First-principles data

Calculations on the saddle point for F migration into the Si-terminated (021) surface of ZrSi₂ (axes c < a < b, the most weakly bound atom of an adsorbed layer of 4.9 F atoms/nm² (3 per cell), with the others left on the surface, between its most stable site on the surface and that up to 2.58 Å deep) with rev-vdW-DF2 (remark: the saddle leads to a state with another adatom moved) yield a vibrational frequency of F in the fixed host (lower of two modes across the path) of 258 cm⁻¹ and a vibrational frequency of F in the fixed host (higher of two modes across the path) of 503 cm⁻¹.

Calculations on the transition state for diffusion of F into the W(100) surface (1.2 F atoms/nm², between its most stable site up to 2.15 Å deep and that 2.15 to 4.3 Å deep) with rev-vdW-DF2 yield a vibrational frequency of F in the fixed host (lower of two modes across the path) of 393 cm⁻¹ and a vibrational frequency of F in the fixed host (higher of two modes across the path) of 668 cm⁻¹.